PBE0-D3(BJ)//ωB97X-D3(BJ) predicts that the reaction WOF$_4$(g) + e⁻ → WF$_4$⁻(g) + O(g) (remark: not checked against measurements) has an E$_{th}$ (thermochemical, 0 K) of 5.12 eV. r2SCAN predicts that interstitial F at the Σ5 (310)[001] symmetric tilt grain boundary in θ-CuAl2 (one impurity atom per 0.91 nm²) (remark: not checked against measurements) has a Rice-Wang embrittlement energy per solute atom, signed negative for embrittlers and positive for cohesion enhancers, solute at its lowest-energy site on either fracture surface of -1.42 eV, a ΔW$_{sep}$ (solute at its lowest-energy fracture-surface site) of -0.25 J/m2 and a surface segregation energy from an interstitial site in bulk CuAl$_2$, solute at its most stable site on either fracture surface (negative if bound) of -1.53 eV. r2SCAN predicts that an In atom (bonded to 6 O; 3.93 Å from the defect) at interstitial H (charge -1; as H on metal; nearest metals Ga at 1.6 Å, Zn at 1.8 Å, Zn at 2.9 Å, Zn at 3.2 Å and Zn at 3.3 Å) in amorphous InGaZnO$_4$ (remark: not checked against measurements; a learned potential made the glass; the structure isn't a minimum in HSE06; usually not the lowest form at this charge; without the cell's charged background, about 0.2 eV higher per unit of positive charge; with the core hole its sign may differ) has an In 1s XPS binding energy shift (initial-state approximation) referenced to the mean of all In sites in the defect-free film of -0.09 eV and an In 1s BE shift (initial state only, same atom, defective minus pristine) of -0.18 eV. r2SCAN gives interstitial Cl diffusion in anatase O$_2$Ti in I4$_1$/amd (path: the lowest for long-range travel within one plane, charge -1) (remark: a rival form or path lies close; not checked against measurements) an energy barrier to migration with the cell volume changed hydrostatically by -1.5% of 0.506 eV, an energy barrier to migration with the cell volume changed hydrostatically by +1.5% of 0.682 eV, a minimum hopping barrier among orientations at ε = -1% under uniaxial stress σ ∥ [100] of 0.625 eV and a minimum hopping barrier among orientations at ε = +1% under uniaxial stress σ ∥ [100] of 0.563 eV. r2SCAN gives Ta interstitial at the Lomer dislocation in cubic Si in Fd-3m (Burgers vector 1/2⟨110⟩, line along ⟨110⟩, glide plane (001), core structure: 5/7 ring, one defect per 15.4 Å of line) (remark: this method missed its lab check; the crystal between the cell's cores is strongly sheared) a defect–dislocation interaction energy at E$_F$ = E$_g$/2 above the VBM, attraction counted as positive, charge -1 at the core and 0 in bulk of 1.36 eV, a binding energy to the dislocation in charge state +1 (positive = attractive) of 1.10 eV, a binding energy to the dislocation in charge state 0 (positive = attractive) of 1.24 eV and a binding energy to the dislocation in charge state -1 (positive = attractive) of 1.62 eV. PBEsol on rescaled r2SCAN geometries predicts that N trapped at a vacancy in Cu in Fm-3m (N next to 5 Cu) (remark: not checked against measurements) has an interstitial N–vacancy binding energy without zero-point correction (positive = attractive) of 0.39 eV and a N–vacancy binding energy (relative to interstitial N, positive for attraction, with r2SCAN ZPE correction) of 0.40 eV. PBEsol gives ruthenium at the coincidence-lattice interface of copper (111) with the aluminum-terminated (0001) face of α-phase Al$_2$O$_3$ (areal solute density 1/0.72 nm⁻², commensurate 13:4 surface cells, θ = 13.9°, ε(Al$_2$O$_3$) = -4.2%, -4.2%) (remark: not checked against measurements; an idealized interface, with no sites tried inside the Al2O3; the cell's two interfaces act on each other across the thin layer) a ΔE$_{seg}$ for the most stable segregation site, bulk Cu substitutional reference (negative = attractive) of -0.21 eV. ωB97X-D3(BJ) gives gaseous ZnHF (name: fluorohydridozinc) an energy of zero-point vibrations of 0.226 eV. PBEsol + Boltzmann transport gives orthorhombic B$_4$Ti$_3$ in Immm (remark: the same calculation in r2SCAN missed its lab check) a ρ$_a$(673 K), phonon-limited of 23.6 micro-ohm cm, a phonon-limited electrical resistivity along b at 673 K of 47.2 micro-ohm cm, an electrical resistivity due to phonon scattering at 673 K, current along c of 52.0 micro-ohm cm and an orientationally averaged phonon-limited resistivity at 673 K of 36.3 micro-ohm cm. r2SCAN+rVV10//rev-vdW-DF2 predicts that the reaction cyclo[CH2CH2CHCHCH]* → CpH* + H* on Ni(111) (remark: not checked against measurements) has a ΔE of reaction with adsorbates at infinite separation of -0.26 eV. LDA predicts that wurtzite GaN with Mg on 8.33% of the cation sites and Zr on 8.33% of the cation sites ((0001) film at 0% biaxial strain, one quasi-random Ga40Mg4Zr4N48 cell) (remark: not checked against measurements) has an electromechanical coupling coefficient k_t² of 4.5 %. binary-encounter-Bethe (BEB) theory on Hartree-Fock orbitals with an ωB97M-V threshold gives gaseous B(CH2tBu)Cl2 (name: dichloro(neopentyl)borane) (remark: not checked against measurements) an ionization rate constant K$_{iz}$ for Maxwellian electrons at T$_e$ = 2 eV of 2.4e-16 m³/s, an ionization rate constant K$_{iz}$ for Maxwellian electrons at T$_e$ = 3 eV of 2.6e-15 m³/s, an ionization rate constant K$_{iz}$ for Maxwellian electrons at T$_e$ = 5 eV of 2.1e-14 m³/s and an ionization rate constant K$_{iz}$ for Maxwellian electrons at T$_e$ = 10 eV of 1.3e-13 m³/s. DLPNO-CCSD(T)/CBS//B3LYP-D4 plus ωB97M-V/SMD solvation with no outer waters gives the reaction [Pb(H$_2$O)$_6$]²⁺ + C$_2$H$_3$O$_2$⁻ ⇌ [Pb(C$_2$H$_3$O$_2$)(H$_2$O)$_3$]⁺ + 3 H$_2$O in aqueous solution (ligand, in any protonation state: acetate) (remark: the same calculation in ωB97M-V/SMD missed its lab check; the method's mean absolute error on like measurements is 9.5 log units) a log₁₀ K$_{bind}$ (25 °C) of 11.5. HISS gives $\mathrm{V_{O}}$ in zircon-type HfO$_4$Si (net magnetization 0 μB (q = +2), 1 μB (q = +1)) (remark: one charge is never the lowest (negative U); such values missed their lab check) a relaxation energy in charge state +2, from the equilibrium geometry of charge state +1 of 2.88 eV and a relaxation energy in charge state +1, from the equilibrium geometry of charge state +2 of 2.22 eV. r2SCAN gives a Si dangling bond (backed by three Si, a centre of the Pb family) near the interface of Si(001) surface covered with Si$_4$O$_5$N$_2$ (0.9 Å into the Si from interface 1, total charge 0, reaction: Si• + H2 → Si-H + H) (remark: one path at one site in one model; the released atom ends up bonded, not free; the reactants have a lower arrangement; the same calculation in HSE06 missed its lab check) a formation energy of the initial state from the neutral dangling bond and gas-phase H$_2$ of 0.71 eV. ωB97M-V//ωB97X-D3(BJ) predicts that the gas-phase dissociative ionization e⁻ + RuCp(dmpd) → RuCp⁺ + dmpd + 2 e⁻ (dmpd: 2,4-dimethylpentadienyl) (remark: not checked against measurements) has an E$_{th}$ (thermochemical, 0 K) of 10.80 eV. RPBE on rescaled r2SCAN geometries predicts that one N atom captured by the Ti monovacancy in orthorhombic Si$_2$Ti in Fddd (N adjacent to 2 Si, relative to the defect-free crystal and gas-phase N$_2$, pure Ti as reservoir for the removed Ti) (remark: not checked against measurements) has a solution energy without ZPE correction of 4.22 eV and a solution energy including r2SCAN zero-point energy of 4.24 eV. PBE0-D3(BJ) predicts that the gas-phase reaction Zn(NMe2)2 + H2O → Zn(NMe2)(OH) + HNMe2 has a transition-state imaginary wavenumber (magnitude) of 923 cm⁻¹, a transition-state O-H bond length (bond being broken) of 1.168 Å, a transition-state Zn-N bond length (bond being broken) of 1.944 Å, an internuclear distance of the partially formed N-H bond in the activated complex of 1.355 Å and an internuclear distance of the partially formed Zn-O bond in the activated complex of 2.090 Å. r2SCAN+rVV10 on r2SCAN geometries gives cleavage fracture on a (111) plane decorated with Ag_Al substitutional defects in cubic Al in Fm-3m (3.63 Ag atoms/nm² (1 per 4 primitive surface cells), charge-neutral supercell, cleaved between atomic layers 2.30 Å apart) (remark: not checked against measurements) a change in rigid work of separation per Ag atom relative to the pure crystal of -0.28 eV, a peak cohesive stress in unrelaxed cleavage, approximated by the stress at r2SCAN's peak-stress opening of 12.8 GPa and a relative change in peak traction compared with the pure crystal, estimated at the r2SCAN peak opening of -8.8 %. transition-state theory on r2SCAN+rVV10 gives the reaction RuCpEt(CO)2 → C9H9O2Ru* + H* (by C-H scission; RuCpEt(CO)2 = dicarbonyl(cyclopentadienyl)(ethyl)ruthenium) on bare (110) face of molybdenum (1.12 nm² slab cell, gas phase at 10 Pa) (remark: this method missed its lab check on sticking probabilities; with estimated vibrations) an Arrhenius parameter E$_a$ for the rate constant from the adsorbed state at 250 °C of 0.03 eV, a log10(A / s⁻¹) for the reaction from the adsorbed state at 250 °C of 13.1, a lg(k/s⁻¹) for the reaction starting from the adsorbed state, 250 °C of 12.8, a base-10 logarithm of the reverse rate coefficient in s⁻¹ at 250 °C of 4.8 and a log10 of the reactive sticking coefficient at 250 °C of 0.0. r2SCAN gives an O atom (bonded to 1 In and 2 Ga; 2.74 Å from the defect) at an O vacancy holding one H (charge -1; as H on metal; the missing O was bonded to 2 In and 2 Ga; nearest metals In at 1.5 Å, Zn at 1.7 Å, In at 2.3 Å, Ga at 2.8 Å and Ga at 3.7 Å) in a-InGaZnO (In:Ga:Zn = 4:2:3) (remark: such values missed their lab check; a learned potential made the glass; metals trap two of the electrons, and in HSE06 such forms are almost never as stable as charge +1) a C_Q(¹⁷O) of 5.28 MHz and an asymmetry η$_Q$ of the quadrupole coupling tensor of 0.43. HSE06-D3(BJ)//r2SCAN+rVV10 gives the reaction [C4H9S]* + MoCl5 → Cl* + [C4H9S]MoCl4 at a full inhibitor layer of butanethiol (bound by BuSH + OH* → C4H9S* + H2O; 3.0 per nm²) on hydroxylated m-ZrO$_2$(-111) surface (4.5 bridging OH/nm²) (slab cell with a surface area of 1.33 nm²) (remark: not checked against measurements) an overall reaction energy, separated reactants to separated products of -0.29 eV. r2SCAN predicts that one added water molecule (whole or as two hydroxyls) in amorphous In-Ga oxide (In:Ga = 2:1) (at a site beside a void where it rests at charge 0 as two hydroxyls, with O bonded to Ga at 1.86 Å, In at 2.16 Å, and O bonded to Ga at 1.87 Å, In at 2.17 Å, Fermi level at the conduction band minimum, against water vapour) (remark: a learned potential made the glass; not checked against measurements, and a related check on crystals missed; without dispersion; one site in one model) has an E$_f$ (q = 0) of -0.89 eV. r2SCAN-D4//PBE0-D3(BJ) predicts that the gas-phase reaction La(NMe2)3 → La(NMe2)2 + NMe2 (remark: not checked against measurements) has a bond dissociation enthalpy (BDE) at 298 K of 308.7 kJ/mol.